Simulation summary

Within rigid-ion Morse (force field), alumina [#160] (biaxially strained by -1.5% in the (0001) plane) is found to have an elastic strain energy of 7.067 meV/atom and an average in-plane stress (tensile positive) of -8.843 GPa.